| formula | symmetry | case | functional | remark | N(E) within ~0.4 eV of EF [states/eV per atom] |
|---|---|---|---|---|---|
| tantalum niobium molybdenum sulfide (TaNb2MoS8) | Cm | neutral Ta self-interstitial, 24-atom cell | vdW-DF2 | doubtful: the cells may differ in a second way, such as a distortion that only some of them made, so their differences needn't come from the stated change | 0.431 |